Calculated properties

1. As2Au4Sc in P4_2/mnm, no. 136: LAK mean density of states in a window of roughly ±0.4 eV centred on EF 0.337 states/eV per atom
2. AsNaRh in P2_13, no. 198, on the lattice of SrRhAs: WC mean density of states in a window of roughly ±0.4 eV centred on EF 0.624 states/eV per atom
3. CuNbNi2Ti in Ama2, no. 40: r²SCAN+rVV10 mean density of states in a window of roughly ±0.4 eV centred on EF 0.793 states/eV per atom
4. CoMoNi2Si4W in C2, no. 5, at 8 GPa: r2SCAN mean density of states in a window of roughly ±0.4 eV centred on EF 0.436 states/eV per atom